{"compound": "α-cristobalite SiO2(101) with 4.9 single silanols per nm²", "system": "reaction O-B(OiPr)2* + H2O → O-B(OH)(OiPr)* + iPrOH (co-reactant's ligand exchange; following O-H* + B(OiPr)3 → O-B(OiPr)2* + iPrOH; the grafted B is bonded to one O of the surface), 1.63 nm² cell", "method": "HSE06-D3(BJ)//r²SCAN+rVV10", "remark": "not checked against measurements", "E_ads before reaction (negative = bound) [eV]": -0.62, "ΔE_rxn (separated reactants → separated products) [eV]": 0.49, "ΔE from infinitely separated reactants to infinitely separated products for the best of the sites tested [eV]": 0.16, "reaction energy ΔE_r before product desorption, referenced to the separated reactants [eV]": -0.38, "energy required to desorb the gaseous product [eV]": 0.87}
{"compound": "(100) silicon with a 2×1 dimer reconstruction and every dimer atom singly F-terminated", "system": "etch step F2(g) → F (on a further Si) + F (on the site's neighbour Si and the site's own Si), with the surface's Si-Si (the named bond) parted (the first reaction of F2 near the Si-Si back bond of (*Si)2(*SiF)SiF; biaxially strained by -2%), lateral cell size: 1.14 nm²", "method": "r²SCAN+rVV10", "remark": "not checked against measurements", "E_ads of the reactant (negative if bound) [eV]": -0.22, "E_rxn (product minus isolated reactants) [eV]": -5.77}